orthorhombic CoSe2(010) slab, 11.4 Å film
functional: PBEsol
density of states N(E) averaged over approximately E_F ± 0.2 eV: 0.430 states/eV per atom

tetragonal MnFe3CoNi(110) slab (space group P4mm), 6.9 Å film
functional: HSE06
density of states N(E) averaged over approximately E_F ± 0.2 eV: 0.241 states/eV per atom
DOS spin polarization near E_F: -21.97 %
largest single-site spin moment (m_max): 4.009 μB

MnFe2Pt8 (space group C2/m), (100) surface, 13.3 Å film
functional: r2SCAN
density of states N(E) averaged over approximately E_F ± 0.2 eV: 0.717 states/eV per atom
DOS spin polarization near E_F: -27.44 %
largest single-site spin moment (m_max): 4.138 μB

orthorhombic CoB(110) slab (space group Pnma), 7.8 Å film
functional: r2SCAN
density of states N(E) averaged over approximately E_F ± 0.2 eV: 0.489 states/eV per atom